{"formula": "CaGe2", "sg": "P-3m1", "case": "neutral Ca vacancy (8-fold site), 36-atom cell, Ge-rich", "xc": "DFT (PBEsol)", "defect formation enthalpy ΔHf [eV]": 1.13}
{"formula": "TaW₂Mo₃C₃", "sg": "Cm", "case": "V(Mo)⁰ defect (site 2 of 3), 27-atom cell, μi = μi(pure element)", "xc": "PET-OMat-S (machine-learned potential)", "defect formation enthalpy ΔHf [eV]": 2.66}
{"formula": "MgHfTi2O7", "sg": "C2", "case": "neutral Ti interstitial, 33-atom cell, from the pure elements", "xc": "r2SCAN meta-GGA", "remark": "doubtful: the cell isn't fully relaxed", "defect formation enthalpy ΔHf [eV]": 1.06}
{"formula": "RbNa₄I₅", "sg": "C2/m", "case": "I(Na)⁰ defect (site 1 of 2), 30-atom cell, μi = μi(pure element)", "xc": "HSE06 hybrid DFT", "remark": "doubtful: it includes the strain energy of another functional's geometry", "defect formation enthalpy ΔHf [eV]": 3.24}
{"formula": "InGa6As4Sb3", "sg": "P1", "case": "neutral Sb-on-Ga antisite (site 2 of 6), 28-atom cell, from the pure elements", "xc": "DFT (PBEsol)", "defect formation enthalpy ΔHf [eV]": 1.89}
{"formula": "Sr₂PtZn₇", "sg": "P-4m2", "case": "Xeᵢ⁰ defect, 30-atom cell, μi = μi(pure element)", "xc": "optB88-vdW", "remark": "doubtful: it includes the strain energy of another functional's geometry", "defect formation enthalpy ΔHf [eV]": 6.82}
{"formula": "La₂YSb₂", "sg": "P4/mbm", "case": "V(Sb)⁰ defect, 30-atom cell, μi = μi(pure element)", "xc": "optB88-vdW", "remark": "doubtful: it includes the strain energy of another functional's geometry", "defect formation enthalpy ΔHf [eV]": 3.76}
{"formula": "Ga6NP3As2", "sg": "Pm", "case": "neutral P interstitial, 24-atom cell, from the pure elements", "xc": "MS1", "remark": "doubtful: it includes the strain energy of another functional's geometry", "defect formation enthalpy ΔHf [eV]": 1.46}
{"formula": "SnGe₂Si₇", "sg": "P1", "case": "V(Ge)⁰ defect (site 2 of 2), 30-atom cell, μi = μi(pure element)", "xc": "WC", "remark": "doubtful: it includes the strain energy of another functional's geometry", "defect formation enthalpy ΔHf [eV]": 2.89}
{"formula": "Y6GaTe5", "sg": "C2/m", "case": "neutral Y vacancy (site 2 of 2), 36-atom cell, from the pure elements", "xc": "HSE06 hybrid DFT", "remark": "doubtful: it includes the strain energy of another functional's geometry", "defect formation enthalpy ΔHf [eV]": 1.62}
{"formula": "TiCoSi", "sg": "P4/nmm", "case": "Co(Ti)⁰ defect, 24-atom cell, μi = μi(pure element)", "xc": "DFT (PBEsol)", "defect formation enthalpy ΔHf [eV]": 1.89}
{"formula": "RhCu2Al4", "sg": "Cmmm", "case": "neutral Cu-on-Rh antisite, 42-atom cell, from the pure elements", "xc": "HSE06 hybrid DFT", "remark": "doubtful: it includes the strain energy of another functional's geometry", "defect formation enthalpy ΔHf [eV]": 2.51}
{"formula": "HfFe₄Pt", "sg": "F-43m", "case": "V(Hf)⁰ defect, 24-atom cell, μi = μi(pure element)", "xc": "DFT-LDA", "remark": "doubtful: it includes the strain energy of another functional's geometry", "defect formation enthalpy ΔHf [eV]": 5.73}
{"formula": "TiVWSi₆", "sg": "P2", "case": "Vac(W)⁰ defect, 36-atom cell, μi = μi(pure element)", "xc": "r2SCAN meta-GGA", "defect formation enthalpy ΔHf [eV]": 3.18}
{"formula": "Sc₂CoNiGa₁₀", "sg": "P4/mmm", "case": "V(Ga)⁰ defect (next to 8 Ga and 4 Sc), 28-atom cell, μi = μi(pure element)", "xc": "HSE06 hybrid DFT", "remark": "doubtful: it includes the strain energy of another functional's geometry", "defect formation enthalpy ΔHf [eV]": 1.17}
{"formula": "CdZn₂S₃", "sg": "Imm2", "case": "Zn(Cd)⁰ defect, 30-atom cell, μi = μi(pure element)", "xc": "PET-OMat-S (machine-learned potential)", "defect formation enthalpy ΔHf [eV]": -0.30}
{"formula": "RbTbZnTe3", "sg": "Cmcm", "case": "neutral Zn vacancy, 36-atom cell, from the pure elements", "xc": "BEEF-vdW", "remark": "not the ground state; doubtful: it includes the strain energy of another functional's geometry", "defect formation enthalpy ΔHf [eV]": 2.19}
{"formula": "InGa₃As₂Sb₂", "sg": "C2", "case": "In(As)⁰ defect, 32-atom cell, μi = μi(pure element)", "xc": "r2SCAN meta-GGA", "remark": "doubtful", "defect formation enthalpy ΔHf [eV]": 1.90}
{"formula": "ZrTiN", "sg": "C2/m", "case": "Nᵢ⁰ defect, 36-atom cell, μi = μi(pure element)", "xc": "PET-MAD-S 1.6 (machine-learned potential)", "defect formation enthalpy ΔHf [eV]": -3.79}
{"formula": "MgCdSSe", "sg": "Cm", "case": "V(Mg)⁰ defect (next to 3 S and 1 Se), 36-atom cell, μi = μi(pure element)", "xc": "DFT (PBEsol)", "remark": "doubtful", "defect formation enthalpy ΔHf [eV]": 5.63}
{"formula": "CuIn₂Bi₂", "sg": "C2/c", "case": "In(Bi)⁰ defect, 30-atom cell, μi = μi(pure element)", "xc": "HSE06 hybrid DFT", "remark": "doubtful: it includes the strain energy of another functional's geometry", "defect formation enthalpy ΔHf [eV]": -0.02}
{"formula": "Ta5Ni4P4", "sg": "P-1", "case": "neutral Ta vacancy (11-fold site), 26-atom cell, from the pure elements", "xc": "SevenNet-0 (machine-learned potential)", "defect formation enthalpy ΔHf [eV]": 1.24}
{"formula": "Y₄Au₃Zn", "sg": "Pmm2", "case": "V(Au)⁰ defect (site 2 of 3), 32-atom cell, μi = μi(pure element)", "xc": "MACE-MPA-0 (machine-learned potential)", "defect formation enthalpy ΔHf [eV]": 2.21}
{"formula": "Fe₄Co₅Ni₇", "sg": "P2/m", "case": "V(Fe)⁰ defect (site 3 of 4), 32-atom cell, μi = μi(pure element)", "xc": "HSE06 hybrid DFT", "remark": "doubtful: it includes the strain energy of another functional's geometry", "defect formation enthalpy ΔHf [eV]": 2.01}
{"formula": "Ca₆InO₈", "sg": "Fm-3m", "case": "Krᵢ⁰ defect, 30-atom cell, μi = μi(pure element)", "xc": "r²SCAN+SOC", "remark": "doubtful: it includes the strain energy of another functional's geometry", "defect formation enthalpy ΔHf [eV]": 1.79}
{"formula": "Rb₂CoSe₂", "sg": "Ibam", "case": "V(Se)⁰ defect, 30-atom cell, μi = μi(pure element)", "xc": "r2SCAN meta-GGA", "remark": "not the ground state", "defect formation enthalpy ΔHf [eV]": 3.08}
{"formula": "Y₅Sc₃Sb₈", "sg": "R-3m", "case": "V(Sb)⁰ defect (next to 3 Sc and 3 Y), 32-atom cell, μi = μi(pure element)", "xc": "r2SCAN meta-GGA", "defect formation enthalpy ΔHf [eV]": 3.42}
{"formula": "RhPtSi", "sg": "F-43m", "case": "neutral Si vacancy, 48-atom cell, from the pure elements", "xc": "MACE-MPA-0 (machine-learned potential)", "defect formation enthalpy ΔHf [eV]": 3.72}
{"formula": "SnGe₅Te₆", "sg": "Cm", "case": "Teᵢ⁰ defect, 36-atom cell, μi = μi(pure element)", "xc": "r2SCAN meta-GGA", "defect formation enthalpy ΔHf [eV]": 2.44}
{"formula": "La₂MnZnN", "sg": "P4/mmm", "case": "V(La)⁰ defect, 30-atom cell, μi = μi(pure element)", "xc": "MACE-MPA-0 (machine-learned potential)", "defect formation enthalpy ΔHf [eV]": 2.94}
{"formula": "TaMo₃Se₇Te", "sg": "Cm", "case": "V(Mo)⁰ defect (next to 5 Se and 1 Te), 24-atom cell, μi = μi(pure element)", "xc": "r²SCAN+rVV10", "defect formation enthalpy ΔHf [eV]": 4.50}
{"formula": "Fe5Ga3", "sg": "Cmmm", "case": "neutral Fe vacancy (site 1 of 3), 32-atom cell, Fe-rich", "xc": "DFT (PBEsol)", "defect formation enthalpy ΔHf [eV]": 1.48}